## U₂SO₃Cl₄ [R3m]
HSE06+D3(BJ) results
remark: doubtful
average electron effective mass: 7.90 m_0

## LaHI₂ [Cmcm]
rVV10 results
average electron effective mass: 1.45 m_0

## CaMnCl4 [P2/m]
rVV10 results
remark: doubtful
average electron effective mass: 2.23 m_0

## Sr7PbO8 [Fm-3m]
rev-vdW-DF2 results
average electron effective mass: 0.61 m_0

## AuKRbAs [Ama2]
HSE results
average electron effective mass: 0.33 m_0

## Zn₆Cd₂SeSTe₆ [Cm]
GGA-PBEsol results
average electron effective mass: 0.09 m_0

## MnCa₂Br₆ [C2/m]
HSE12s results
average electron effective mass: 0.36 m_0

## HfZr3Se8 [R-3m], sheet, 3 layers
HISS+SOC results
average electron effective mass: 0.35 m_0